Simulation summary

Within optB88-vdW//rev-vdW-DF2, the reaction (Cp)* → cyclo[CCHCHCHCH]* + H* on Ir(211) precovered with 5.5 O per nm² (A = 1.09 nm²) (remark: the same calculation in rev-vdW-DF2 missed its lab check on clean surfaces' barriers) is found to have a transition-state energy relative to the adsorbed reactant of 1.09 eV, a reverse Ea relative to isolated adsorbed products of 0.79 eV and a transition-state destabilization relative to the clean surface, both energies referenced to the gas (positive = less stable) of 0.88 eV. conversion of the ring species cyclo[C(CH3)(O)CHCHCHCH]* to cyclo[C(CH3)(O)CHCCHCH]* with release of H* onto Rh(100) was studied in rev-vdW-DF2 (remark: this method missed its lab check), where its transition-state energy relative to the adsorbed reactant equals 0.90 eV.